First-principles data

With HSE06+SOC, we obtain for In0.25Ga0.75As0.25P0.75/In0.1875Al0.8125As0.125P0.875 on GaP(001) an electron barrier from the first layer into the second of -0.445 eV, a hole barrier from the first layer into the second of 0.581 eV, a theoretical first layer's gap of 1.81 eV and a theoretical second layer's gap of 1.94 eV. With HSE06+SOC, we obtain for GaAs/Si0.09375Ge0.90625 on GaAs(110) (remark: this method failed a lab check: barrier for electrons) an electron barrier from the first layer into the second of -0.0259 eV. Calculations on the junction between lead titanate and barium titanate on PbTiO$_{3}$(001) with a dielectric-dependent hybrid+SOC (remark: this method failed a lab check: barrier for electrons) yield an electron barrier from the first layer into the second of -0.110 eV. Calculations on β-Al0.5In0.5GaO3/β-AlIn0.5Ga0.5O3 on β-Ga2O3(001) with a dielectric-dependent hybrid+SOC yield an electron barrier from the first layer into the second of 0.172 eV, a theoretical first layer's gap of 4.81 eV and a theoretical second layer's gap of 5.14 eV. Calculations on CdTe/Hg0.25Cd0.75Te on Hg0.125Cd0.875Te(110) with HSE06+SOC yield an electron barrier from the first layer into the second of -0.329 eV, a hole barrier from the first layer into the second of -0.131 eV, a theoretical first layer's gap of 1.27 eV and a theoretical second layer's gap of 0.806 eV. With HSE06+SOC, we obtain for the junction between Zn$_{x}$Cd$_{1-x}$Se (x = 0.5) and Hg$_{0.25}$Zn$_{0.25}$Cd$_{0.0625}$Mg$_{0.4375}$Se on InP(001) an electron barrier from the first layer into the second of 0.00826 eV, a hole barrier from the first layer into the second of 0.120 eV, a theoretical first layer's gap of 1.75 eV and a theoretical second layer's gap of 1.88 eV. Calculations on the junction between cadmium sulfide and ZnS$_{1-x}$Te$_{x}$ (x = 0.6875) on InP(001) with HSE06+SOC yield an electron barrier from the first layer into the second of 0.889 eV, a hole barrier from the first layer into the second of -1.23 eV, a theoretical first layer's gap of 2.09 eV and a theoretical second layer's gap of 1.75 eV. Calculations on the junction between AlAs$_{1-x}$Sb$_{x}$ (x = 0.6875) and AlAs$_{1-x}$Sb$_{x}$ (x = 0.3125) on AlAs$_{0.3125}$Sb$_{0.6875}$(001) with HSE06+SOC yield an electron barrier from the first layer into the second of -0.262 eV, a hole barrier from the first layer into the second of 0.134 eV, a theoretical first layer's gap of 1.50 eV and a theoretical second layer's gap of 1.37 eV.